| Compound | Space group | Case | Method | Remark | Surface energy [J m⁻²] |
|---|---|---|---|---|---|
| monoclinic zirconium titanate(001) | No. 4 | film 5.1 angstroms in thickness | SevenNet-0 (machine-learned potential) | - | 1.91 |
| Mo4Re | C2/m | (100) surface, 19.1 Å film | MACE-MPA-0 (machine-learned potential) | - | 2.96 |
| NiCu3 | C2/m | (010) surface, 3.8 Å film | MACE-MPA-0 (machine-learned potential) | - | 1.71 |
| Ta5NbN6 | P-62m | (10-10) surface, 9.0 Å film | GGA-PBEsol | - | 3.52 |
| trigonal PtK2C2(11-20) | No. 164 | film 5.1 angstroms in thickness | GGA-PBEsol | - | 0.31 |
| orthorhombic Nb3CN2(001) | No. 71 | film 9.4 angstroms in thickness | PET-MAD-S 1.6 (machine-learned potential) | - | 1.98 |
| Pt3S2Se4 | C2/m | (010) surface, 11.1 Å film | LDA | doubtful: it includes the strain energy of another functional's geometry | 1.39 |
| güggenite (Cu2MgO3) | - | (100) facet, film 6.1 angstroms in thickness | MACE-MPA-0 (machine-learned potential) | - | 0.85 |